{"compound": "Al(iPr-amd)I adsorbed on Al-terminated NiAl(100)", "system": "iPr-amd: N,N'-diisopropylacetamidinate", "method": "rev-vdW-DF2", "remark": "some starts fell apart, so it may be short-lived", "shortest bond from adsorbate Al to surface Al [Å]": 2.49, "shortest bond from adsorbate C to surface Al [Å]": 2.07, "shortest bond from adsorbate N to surface Al [Å]": 2.02, "Al-C bond length within the adsorbate [Å]": 2.50, "longest C-C bond length within the adsorbate [Å]": 1.53, "longest Al-N bond length within the adsorbate [Å]": 1.98}